First-principles data

## an O vacancy with added N near the interface of amorphous Al2O3 on amorphous InGaZn4O7, 0.2 Å into the amorphous InGaZn4O7 from interface 2
HISS results
remark: one site in one model; a metastable level in HSE06; the glass itself may hold the carrier; includes a wider rearrangement of the stack; the same calculation in HSE06 missed its lab check
thermodynamic transition level ε(+3/+2) relative to the valence band maximum of amorphous InGaZn<sub>4</sub>O<sub>7</sub>: 2.55 eV

## nitrogen on the oxygen site with added hydrogen near the interface of a-HfO<sub>2</sub> on a-InGaZn<sub>4</sub>O<sub>7</sub>, d<sub>int</sub> = 0.5 Å (in a-InGaZn<sub>4</sub>O<sub>7</sub>, from interface #1)
HISS results
remark: one site in one model; the passivant doesn't stay bonded at the defect; a nearby site is lower; a lower state of another sort isn't counted; includes a wider rearrangement of the stack; its depth differs with its charge; the same calculation in HSE06 missed its lab check
thermodynamic transition level ε(+4/+3) relative to the valence band maximum of amorphous InGaZn<sub>4</sub>O<sub>7</sub>: 1.92 eV